Within r2SCAN + harmonic transition-state theory, an additional Ar atom in a-WN (mean of per-cell values, not corrected for tunneling) (remark: not checked against measurements; a most stable site has a host atom moved to another place, and a lower one may have been missed; leaves out a cell with no converged saddle; for H in metallic glasses such barriers are mostly above the measured ones; a learned potential made the glass; may be off by several orders of magnitude) is found to have a common logarithm of the diffusion coefficient D (m² s⁻¹) at 25 °C of -89.4, a common logarithm of the diffusion coefficient D (m² s⁻¹) at 100 °C of -72.8 and a common logarithm of the diffusion coefficient D (m² s⁻¹) at 400 °C of -43.4.
Within RPBE + harmonic transition-state theory on rescaled r2SCAN geometries and vibrations, phosphorus interstitial migration in Al₃Ni₂ (No. 164) (direction of highest diffusivity, parallel to the (001) plane, at equilibrium P replaces one Al and pushes it off its site) (remark: not checked against measurements; one saddle of the network is mostly a move of host atoms, with an assumed prefactor; most of the impurity would be trapped at vacancies, so a measured diffusivity would be lower) is found to have a log₁₀[D(100 °C)/(m² s⁻¹)] of -15.0, a log₁₀[D(400 °C)/(m² s⁻¹)] of -11.2, a log₁₀[D(800 °C)/(m² s⁻¹)] of -9.5, an Arrhenius activation energy Ea of diffusion at 400 °C of 0.62 eV and a log10 D0 (D0 in m²/s, T = 400 °C) of -6.5.
Phosphorus interstitial migration in Al₃Ti (No. 139) (via kick-out of Al by P, along the slowest diffusion direction, in the (001) plane) was studied in r2SCAN + harmonic transition-state theory (remark: not checked against measurements; most of the impurity would be trapped at vacancies, so a measured diffusivity would be lower), where its log₁₀[D(100 °C)/(m² s⁻¹)] equals -26.1, its log₁₀[D(400 °C)/(m² s⁻¹)] equals -16.9, its log₁₀[D(800 °C)/(m² s⁻¹)] equals -12.7, its Arrhenius activation energy Ea of diffusion at 400 °C equals 1.52 eV and its log10 D0 (D0 in m²/s, T = 400 °C) equals -5.6.
Within PBEsol + harmonic transition-state theory on rescaled r2SCAN geometries and vibrations, fluorine interstitial migration in Hf (No. 194) (direction of maximum diffusivity, only weakly anisotropic) (remark: not checked against measurements) is found to have a log₁₀[D(100 °C)/(m² s⁻¹)] of -25.4, a log₁₀[D(400 °C)/(m² s⁻¹)] of -16.9, a log₁₀[D(800 °C)/(m² s⁻¹)] of -13.0, an Arrhenius activation energy Ea of diffusion at 400 °C of 1.40 eV and a log10 D0 (D0 in m²/s, T = 400 °C) of -6.5.